DFT results

Sc6Sb2As3Te (C2/m), neutral Te-on-As antisite (site 1 of 2), 36-atom cell, from the pure elements | hybrid DFT (HSE06) (remark: doubtful: it includes the strain energy of another functional's geometry) | ΔE_f 0.8 eV